Computed values

amorphous phase of In-Ga-Zn-O with 3:1:1 cation stoichiometry, In atom (bonded to 5 O; 2.68 Å from the defect) at interstitial H (charge -1; as a hydroxyl; nearest metals In at 2.4 Å, In at 2.7 Å, In at 2.7 Å, In at 3.0 Å and Ga at 3.2 Å) by LAK on r2SCAN geometries (remark: such values missed their lab check, which had only other elements; a learned potential made the glass; the structure isn't a minimum in HSE06; it may ionize in a larger cell; metals trap two of the electrons, and in HSE06 such forms are almost never as stable as charge +1) -> C_Q (e²qQ/h) of ¹¹⁵In 255 MHz